HSE06 ΔSCF on r2SCAN geometries gives a Ga atom (with a share of the trapped electrons; neighbours O at 1.84, 1.87 and 1.99 Å; nearest metal Ga at 2.57 Å; 1.45 Å from the defect) at an O vacancy (charge 0; the missing O was bonded to 2 Ga and 1 Zn; nearest metals Ga at 1.4 Å, Ga at 1.6 Å, Zn at 2.2 Å, Ga at 3.3 Å and In at 3.3 Å) in reduced-density amorphous InGaZnO4 (ρ = 5.24 g cm⁻³) (remark: not checked against measurements; a learned potential made the glass) a core-level Ga 2p binding-energy shift (relative to its element's mean in the defect-free film) of -0.24 eV.